Computed values

Compound, Case, Theory, Result
4H-silicon carbide, "complex of a P-for-Si substitution and a Cl-for-C substitution, 4H polytype, charge +1, spin 1/2, on the hexagonal site of C and the hexagonal site of Si, about Cs symmetry, nucleus: C with 4 Si at 1.83 to 1.90 Å, 1.83 Å from the atom with the most spin", hybrid DFT (HSE06), carbon-13 contact hyperfine coupling 27.3 MHz; dipolar ¹³C hyperfine coupling constant T (A∥ = a_iso + 2T) 1.50 MHz; atomic spin population (Voronoi partitioning) 0.028 electrons; site-projected net spin of s character (PAW sphere) 0.004 electrons; p-orbital spin population in the atom's PAW sphere 0.002 electrons
cubic diamond (carbon), "complex of a substitutional N impurity and a substitutional Ge impurity, charge 0, spin 1/2, about Cs symmetry, nucleus: C with 4 C at 1.53 to 1.55 Å, 2.35 Å from the atom with the most spin", DD-PBE0 on HSE06 geometries, carbon-13 contact hyperfine coupling 22.1 MHz; dipolar ¹³C hyperfine coupling constant T (A∥ = a_iso + 2T) 1.91 MHz; atomic spin population (Voronoi partitioning) 0.019 electrons